{"formula": "vacuum-separated ZrO2 (-111) slab containing 5 cation layers and constructed from the monoclinic structure (space group P21/c)", "case": "surface loading of 6 H2O for every 44 Å² of each face", "xc": "r2SCAN+rVV10", "remark": "not checked against measurements; some molecules are loosely bound and turn easily; sensitive to the arrangement of H; the k-mesh can miss a band edge", "two-surface average ionization energy (IE) [eV]": 5.62, "depth of the conduction band minimum below the vacuum level, averaged over both faces [eV]": 1.40}
{"formula": "slab model of the orthorhombic Pca21 Hf0.5Zr0.5O2 (010) surface (free-standing, 6 cation layers)", "case": "bare slab in a 1×2 supercell, with c as the polar axis and Hf planes alternating with Zr planes", "xc": "r2SCAN+rVV10", "remark": "the same calculation in HSE06 missed its lab check; it may have no barrier to the lower form; only metastable; the k-mesh can miss a band edge", "bulk-referenced ionization potential on the side with the higher vacuum level [eV]": 8.49, "ionization energy (IE) from the bulk VBM to the lower of the two faces' vacuum levels [eV]": 7.69}